1. CuAu-ordered AlGaN2, -2% isotropic strain within the (001) plane: RPBE calculated minimum direct band gap 2.590 eV
2. cubic germanium(II) selenide: DFT (LDA) longitudinal wave speed cL in a polycrystal 4.839 km/s, transverse wave speed cT in a polycrystalline solid 2.939 km/s, Debye temperature (elastic) 351.0 K
3. SnZrBa2O6 in #123, -0.5% isotropic strain within the (001) plane: DFT-PBEsol εzz (z normal to the (001) plane) 0.286 %
4. Hg2SeTe in #156, same cell size and shape as Cd2SeTe: SevenNet-0 (machine-learned potential) bulk modulus K 41 GPa
5. CoNb in #221: PW91 net magnetization 0.83 μ_B/atom
6. Nb2LiNaO6 in #146: DFT-PBE CBM effective mass 1.47 m_0
7. Zn2Cd3CaS6 in #156: PET-MAD-S 1.6 (machine-learned potential) volume 24.2 Å3/atom
8. Ga6ZnSiN8 in #6, at 12 GPa: PBE0@PBE calculated energy band gap 4.26 eV